DFT results

Calculations on PdNiSi2 [P21] (-2.25% uniaxial strain along [001]) with GGA-PBEsol (remark: doubtful) yield a longitudinal stress in uniaxial tension (+) or compression (−) of -1.548 GPa.

Calculations on Nb4C3Si MAX phase (-3% strain applied along the [0001] axis) with GGA-PBEsol yield a longitudinal stress in uniaxial tension (+) or compression (−) of -7.576 GPa.

Calculations on FeI3O9 [P63] (+1.6% uniaxial strain along [0001]) with GGA-PBE (remark: not the ground state) yield a longitudinal stress in uniaxial tension (+) or compression (−) of 0.318 GPa.

With SevenNet-l3i5 (machine-learned potential), we obtain for Ge2BiSb3Te8 [Cm, #8] (+3% strain applied along the [010] axis) a longitudinal stress in uniaxial tension (+) or compression (−) of 0.695 GPa.